First-principles data

PET-MAD-S 1.6 (machine-learned potential) gives Zn₄Pd₅Ta (space group P4/mmm) a G_VRH of 47.55 GPa, a VRH-averaged elastic modulus E of 128.4 GPa, an elastic constant C11 of 197.5 GPa, an elastic constant C12 of 97.03 GPa, an elastic constant C13 of 133.7 GPa and an elastic constant C33 of 158.6 GPa.

PBEsol gives ScAgSe2 (space group P-3m1) a G_VRH of 25.31 GPa, a VRH-averaged elastic modulus E of 68.33 GPa, an elastic constant C11 of 114.7 GPa, an elastic constant C12 of 54.28 GPa, an elastic constant C13 of 56.05 GPa and an elastic constant C33 of 121.5 GPa.

MACE-MPA-0 (machine-learned potential) gives Ta₂HfGe₂ (space group P4/mbm) a G_VRH of 83.46 GPa, a VRH-averaged elastic modulus E of 217.0 GPa, an elastic constant C11 of 275.8 GPa, an elastic constant C12 of 113.6 GPa, an elastic constant C13 of 144.6 GPa and an elastic constant C33 of 273.8 GPa.

MACE-MPA-0 (machine-learned potential) predicts that IrMnSrP₂ (space group I4̄m2) has a G_VRH of 35.16 GPa, a VRH-averaged elastic modulus E of 90.33 GPa, an elastic constant C11 of 167.7 GPa, an elastic constant C12 of 34.52 GPa, an elastic constant C13 of 52.31 GPa and an elastic constant C33 of 67.59 GPa.

PET-OMat-S (machine-learned potential) predicts that NbCoP (space group P-62m) has a G_VRH of 102.3 GPa, a VRH-averaged elastic modulus E of 263.5 GPa, an elastic constant C11 of 345.4 GPa, an elastic constant C12 of 131.0 GPa, an elastic constant C13 of 158.5 GPa and an elastic constant C33 of 281.2 GPa.

MACE-MPA-0 (machine-learned potential) predicts that Sn₂InAu₄ (space group Pbam) (remark: doubtful: it relaxed to a cell whose proportions differ from the given one's by over 8%) has a G_VRH of 5.86 GPa, a VRH-averaged elastic modulus E of 16.93 GPa, a VRH Poisson's ratio of 0.443, a polycrystalline P-wave velocity of 2.227 km s⁻¹, a polycrystalline shear wave velocity of 0.712 km s⁻¹ and a θ_D from the mean sound velocity of 84.42 K.

PBEsol gives palladosilicide (Pd₂Si) (remark: doubtful) a G_VRH of 61.80 GPa, a VRH Poisson's ratio of 0.363, a polycrystalline P-wave velocity of 5.461 km s⁻¹, a polycrystalline shear wave velocity of 2.535 km s⁻¹ and a θ_D from the mean sound velocity of 353.8 K. In the lab, it shows a Debye temperature of 337 K (calorimetric, low-temperature specific heat).

PET-OMat-S (machine-learned potential) predicts that HgP2 (space group Cm) has a G_VRH of 12.50 GPa, a VRH-averaged elastic modulus E of 30.75 GPa and a VRH Poisson's ratio of 0.230.

MACE-MPA-0 (machine-learned potential) predicts that PdCo₃La₈ (space group R3̄m) has a G_VRH of 11.51 GPa, a VRH-averaged elastic modulus E of 30.58 GPa, an elastic constant C11 of 53.71 GPa, an elastic constant C12 of 28.38 GPa, an elastic constant C13 of 21.75 GPa and an elastic constant C33 of 31.26 GPa.

r²SCAN gives MgHgSi2As4 (space group Ama2) a G_VRH of 27.27 GPa, a VRH-averaged elastic modulus E of 71.21 GPa, a VRH Poisson's ratio of 0.306, a polycrystalline P-wave velocity of 4.406 km s⁻¹, a polycrystalline shear wave velocity of 2.331 km s⁻¹ and a θ_D from the mean sound velocity of 268.8 K.

PET-OMat-S (machine-learned potential) predicts that V₂ZrB₂ (space group I4/mmm) has a G_VRH of 124.2 GPa, a VRH-averaged elastic modulus E of 311.7 GPa, an elastic constant C11 of 305.6 GPa, an elastic constant C12 of 192.6 GPa, an elastic constant C13 of 117.0 GPa and an elastic constant C33 of 446.0 GPa.

PET-OMat-S (machine-learned potential) gives Ga₆Cu₈Ni (space group R3̄) a G_VRH of 24.30 GPa, a VRH-averaged elastic modulus E of 67.38 GPa, an elastic constant C11 of 131.7 GPa, an elastic constant C12 of 78.69 GPa, an elastic constant C13 of 68.30 GPa and an elastic constant C33 of 207.1 GPa.